Computed values

Calculations on MoSiO5 (space group P4/nmm) with HSE06 yield a computed E<sub>gap</sub> of 3.25 eV. With r2SCAN+rVV10, we obtain for Dy<sub>3</sub>TiBi<sub>5</sub> (space group Pbcm) a cell volume per atom of 28.6 Å^3/atom.